formula & case & method & remark & result \\
\hline
amorphous indium gallium zinc oxide with an atomic ratio of In:Ga:Zn = 1:1:4 & O atom (bonded to 1 In, 1 Ga and 1 Zn; 3.34 Å from the defect) at an O vacancy holding one H (charge +1; as H on metal; the missing O was bonded to 1 In and 2 Zn; nearest metals Zn at 1.8 Å, In at 2.0 Å, Zn at 3.0 Å, Zn at 3.1 Å and Ga at 3.1 Å) & LAK on r2SCAN geometries & such values missed their lab check; a learned potential made the glass & electric quadrupole coupling constant C_Q of the O-17 nucleus 4.48 MHz \\
amorphous In-Ga-Zn oxide (In:Ga:Zn = 1:1:2) & O atom (bonded to 2 Ga and 1 Zn; 3.37 Å from the defect) at interstitial H (charge -1; as a hydroxyl; nearest metals Zn at 2.5 Å, In at 2.6 Å, Zn at 2.6 Å, Zn at 2.9 Å and Zn at 3.0 Å) & HSE06 on r2SCAN geometries & such values missed their lab check; a learned potential made the glass; it may ionize in a larger cell; metals trap two of the electrons, and in HSE06 such forms are almost never as stable as charge +1; includes a lasting rearrangement of the glass & electric quadrupole coupling constant C_Q of the O-17 nucleus 5.16 MHz \\
amorphous In-Ga-Zn oxide (In:Ga:Zn = 4:2:3) & O atom (bonded to 3 In; 3.33 Å from the defect) at interstitial H (charge +1; as a hydroxyl; nearest metals Zn at 2.4 Å, Zn at 2.5 Å, Zn at 2.6 Å, In at 2.8 Å and In at 3.6 Å) & DFT-r2SCAN & such values missed their lab check; a learned potential made the glass; includes a lasting rearrangement of the glass & electric quadrupole coupling constant C_Q of the O-17 nucleus 4.13 MHz; quadrupolar asymmetry 0.45 \\
amorphous InGaZnO4 & O atom (bonded to 2 In, 1 Ga and 1 Zn; 2.65 Å from the defect) at interstitial H (charge +1; as a hydroxyl; nearest metals Zn at 2.5 Å, Zn at 2.5 Å, In at 2.6 Å, In at 2.8 Å and In at 3.1 Å) & DFT-r2SCAN & such values missed their lab check; a learned potential made the glass; includes a lasting rearrangement of the glass & electric quadrupole coupling constant C_Q of the O-17 nucleus -3.35 MHz; quadrupolar asymmetry 0.23 \\
amorphous In-Ga-Zn oxide (In:Ga:Zn = 5:1:6) & O atom (bonded to 1 In and 3 Zn at 1.92 to 2.47 Å), defect-free, quenched sample 3 & r2SCAN with semicore states & such values missed their lab check; a learned potential made the glass & electric quadrupole coupling constant C_Q of the O-17 nucleus 3.68 MHz \\
amorphous Ga-Zn mixed oxide with a molar Ga-to-Zn ratio of 2:1 & O atom (bonded to 1 Ga and 2 Zn at 1.80 to 1.93 Å) (the 2nd highest in coupling of 3 such), pristine, quenched model 2 & HSE06 on r2SCAN geometries & such values missed their lab check; a learned potential made the glass & electric quadrupole coupling constant C_Q of the O-17 nucleus 5.75 MHz \\
amorphous indium gallium zinc oxide with an atomic ratio of In:Ga:Zn = 3:1:2 & O atom (bonded to 3 In; 3.97 Å from the defect) at interstitial H (charge -1; as H on metal; nearest metals In at 1.8 Å, In at 2.0 Å, In at 2.8 Å, In at 3.0 Å and In at 3.4 Å) & DFT-r2SCAN & such values missed their lab check; a learned potential made the glass; usually not the lowest form at this charge; includes a lasting rearrangement of the glass & electric quadrupole coupling constant C_Q of the O-17 nucleus 5.76 MHz; quadrupolar asymmetry 0.34 \\
amorphous In-Zn oxide (In:Zn = 1:3) & O atom (bonded to 1 In and 4 Zn; 2.92 Å from the defect) at an O vacancy holding two H (charge 0; as two H on metals; the missing O was bonded to 1 In and 3 Zn; nearest metals Zn at 2.1 Å, Zn at 2.1 Å, Zn at 2.3 Å, In at 2.3 Å and Zn at 3.2 Å) & LAK on r2SCAN geometries & such values missed their lab check; a learned potential made the glass & electric quadrupole coupling constant C_Q of the O-17 nucleus 1.42 MHz \\
amorphous Ga-Zn mixed oxide with a molar Ga-to-Zn ratio of 1:1 & O atom (bonded to 2 Ga and 1 Zn at 1.85 to 2.05 Å), pristine, quenched model 2 & r2SCAN with semicore states & such values missed their lab check; a learned potential made the glass & electric quadrupole coupling constant C_Q of the O-17 nucleus 5.50 MHz \\
amorphous indium gallium zinc oxide with an atomic ratio of In:Ga:Zn = 2:1:2 & O atom (bonded to 2 In and 2 Zn at 2.00 to 2.23 Å), pristine, quenched model 4 & DFT-r2SCAN & such values missed their lab check; a learned potential made the glass & electric quadrupole coupling constant C_Q of the O-17 nucleus 4.45 MHz; quadrupolar asymmetry 0.29 \\
amorphous In-Ga-Zn oxide (In:Ga:Zn = 4:1:1) & O atom (bonded to 2 In and 2 Zn; 2.55 Å from the defect) at an O vacancy (charge +2; the missing O was bonded to 2 In, 1 Ga and 1 Zn; nearest metals Ga at 2.3 Å, In at 2.3 Å, In at 2.5 Å, Zn at 2.7 Å and In at 3.6 Å) & DFT-r2SCAN & such values missed their lab check; a learned potential made the glass; includes a lasting rearrangement of the glass & electric quadrupole coupling constant C_Q of the O-17 nucleus 2.10 MHz; quadrupolar asymmetry 0.65 \\
amorphous indium gallium zinc oxide with an atomic ratio of In:Ga:Zn = 1:2:1 & O atom (bonded to 3 Ga and 1 Zn at 1.91 to 2.15 Å), pristine, quenched model 4 & HSE06 on r2SCAN geometries & such values missed their lab check; a learned potential made the glass & electric quadrupole coupling constant C_Q of the O-17 nucleus -3.33 MHz \\